Relaxed structures from a DFT study of Ca on Al's site next to interstitial Cu in Al2O3 (R-3c)

They can include metastable forms and reference structures, such as a clean host or a free molecule. Learned potentials proposed many of the starting structures, and made any amorphous part.

A periodic cell (Al75CaCuO114), relaxed in r2SCAN:
191
Lattice="4.7594 10.9914 -4.332 7.1392 -9.6175 -4.332 -11.8986 -1.3739 -4.332" pbc="T T T"
O -0.735 -1.503 -11.91
O 1.656 -0.017 -11.89
O -0.969 1.335 -11.917
Al -0.001 -0.019 -11.076
Al 0.002 -2.76 -10.581
Al 2.36 1.337 -10.585
Al -2.387 1.367 -10.592
O -3.854 -4.083 -9.794
O -4.035 -1.256 -9.752
O -4.033 1.263 -9.751
O -1.657 -5.406 -9.656
O 0.937 -4.124 -9.748
O -1.656 -2.853 -9.742
O 3.11 -2.855 -9.74
O 0.717 -1.286 -9.731
O 5.487 -1.264 -9.743
O -1.47 -0.008 -9.75
O 3.302 -0.013 -9.731
O 0.706 1.225 -9.733
O 5.501 1.252 -9.743
O 3.151 2.775 -9.737
O -1.667 2.853 -9.743
O -3.839 4.123 -9.743
O 0.827 4.127 -9.737
O -1.663 5.389 -9.731
Al 0.08 -5.503 -8.894
Al -4.794 -5.422 -8.894
Al -2.39 -1.352 -8.904
Al 2.37 -1.376 -8.9
Al 7.137 -1.368 -8.908
Al -4.754 2.747 -8.908
Al -0.029 2.731 -8.912
Al 4.788 2.731 -8.912
Al -2.377 6.878 -8.9
Al 2.379 4.122 -8.836
Al -4.827 -8.284 -8.419
Al 2.42 -4.095 -8.415
Al -2.381 -4.044 -8.419
Al -4.763 0.002 -8.424
Al -0.009 -0.009 -8.423
Al 4.755 -0.005 -8.418
Al 9.518 -0.004 -8.424
Al -2.382 4.127 -8.418
Al -4.757 8.195 -8.415
O -0.924 -9.627 -7.577
O -3.281 -8.674 -7.61
O -5.496 -6.752 -7.577
O -0.367 -6.748 -7.61
O 1.565 -5.427 -7.558
O -3.492 -5.188 -7.61
O -5.603 -4.175 -7.558
O -0.72 -4.23 -7.577
O 4.064 -4.222 -7.583
O -3.119 -2.576 -7.585
O 1.657 -2.633 -7.573
O 6.404 -2.627 -7.586
O -5.695 -1.361 -7.578
O -0.924 -1.373 -7.577
O 3.835 -1.374 -7.573
O 8.595 -1.369 -7.595
O -3.116 -0.095 -7.586
O 1.643 -0.133 -7.574
O 6.407 -0.111 -7.581
O -5.484 1.484 -7.595
O -0.758 1.471 -7.577
O 8.778 1.47 -7.586
O 1.415 2.643 -7.621
O 6.243 2.73 -7.577
O -3.3 2.75 -7.581
O -5.477 4.01 -7.586
O 4.141 4.026 -7.621
O 8.79 4.008 -7.577
O -7.88 5.592 -7.553
O -3.108 5.609 -7.573
O 1.581 5.695 -7.621
O -5.689 6.834 -7.583
O -0.937 6.887 -7.574
O -3.109 8.125 -7.573
O 4.04 1.481 -7.548
O -0.738 4.003 -7.548
Ca -2.38 -6.87 -7.237
Al -7.139 -6.868 -6.736
Al 2.396 -6.86 -6.744
Al -4.776 -2.738 -6.744
Al 0.001 -2.749 -6.736
Al 4.765 -2.738 -6.732
Al 9.499 -2.728 -6.723
Al 2.379 1.32 -6.743
Al -7.112 1.381 -6.723
Al -2.394 1.369 -6.74
Al 7.15 1.364 -6.74
Cu 2.379 4.121 -6.667
Al -4.754 5.486 -6.732
Al -0.046 5.522 -6.743
Al 4.805 5.522 -6.743
Al -2.382 9.617 -6.736
Al 2.388 -9.62 -6.26
Al -4.782 -5.46 -6.253
Al 0.041 -5.495 -6.253
Al -2.383 -1.365 -6.26
Al 2.376 -1.388 -6.252
Al 7.124 -1.355 -6.268
Al -0.036 2.716 -6.254
Al 4.804 2.733 -6.254
Al -4.736 2.751 -6.268
Al -2.39 6.879 -6.252
Al 2.37 6.916 -6.254
Al 7.152 6.873 -6.252
Al 4.768 -5.488 -6.249
Al -7.151 -1.371 -6.249
Al -9.519 2.748 -6.164
O -6.369 2.63 -5.462
O 3.12 -8.138 -5.418
O 0.964 -6.871 -5.401
O 5.678 -6.877 -5.41
O 3.134 -5.606 -5.399
O -1.6 -5.528 -5.405
O -8.787 -4.015 -5.408
O -4.052 -3.973 -5.401
O 0.739 -4.003 -5.399
O 5.481 -3.996 -5.416
O -6.232 -2.727 -5.399
O -1.456 -2.731 -5.411
O 3.296 -2.749 -5.408
O -8.8 -1.499 -5.415
O -4.032 -1.472 -5.418
O 0.73 -1.485 -5.411
O 5.474 -1.471 -5.423
O -6.403 0.112 -5.41
O -1.649 0.112 -5.419
O 3.104 0.11 -5.408
O -3.829 1.374 -5.42
O 0.929 1.376 -5.404
O 5.686 1.369 -5.406
O -1.658 2.634 -5.406
O -4.011 4.238 -5.423
O 5.482 4.238 -5.404
O -1.458 5.5 -5.408
O 0.727 6.75 -5.404
O 5.491 6.755 -5.408
O 3.11 8.362 -5.406
O 0.921 9.615 -5.419
O 7.889 -5.602 -5.324
O -8.613 1.389 -5.324
O 3.145 2.632 -5.349
O 0.706 4.204 -5.349
O 3.287 5.529 -5.349
Al 4.745 -8.263 -4.572
Al -2.38 -4.089 -4.58
Al 2.385 -4.129 -4.568
Al -9.566 -0.067 -4.562
Al -4.736 -0.003 -4.572
Al -0.004 -0.005 -4.576
Al 4.759 0.004 -4.566
Al -2.377 4.12 -4.566
Al 4.756 8.241 -4.566
Al 2.379 4.122 -4.369
Al 2.391 -6.873 -4.091
Al -4.763 -2.736 -4.091
Al 0.005 -2.75 -4.086
Al 4.715 -2.726 -4.083
Al -7.072 1.336 -4.087
Al -2.377 1.375 -4.092
Al 2.377 1.356 -4.07
Al -0.015 5.506 -4.07
Al 4.775 5.502 -4.07
O 4.003 -1.239 -3.251
O -3.284 -0.003 -3.254
O 1.452 -0.01 -3.254
O -5.432 1.241 -3.253
O -0.733 1.258 -3.263
O 1.673 -5.38 -3.242
O -0.924 -4.111 -3.216
O 3.831 -4.118 -3.241
O 1.651 -2.861 -3.241
O -3.107 -2.828 -3.245
O -5.487 -1.261 -3.245
O -0.728 -1.265 -3.249
O 4.022 1.279 -3.221
O 1.662 2.849 -3.191
O -3.091 2.863 -3.246
O -0.904 4.12 -3.221
O 3.84 4.136 -3.191
O 1.636 5.379 -3.191
Al -2.378 -1.36 -2.408
Al 2.368 -1.374 -2.4
Al -0.008 2.72 -2.391
Al -0.009 -0.023 -1.936
O 0.915 -1.394 -1.091
O -1.655 -0.119 -1.088
O 0.703 1.452 -1.13
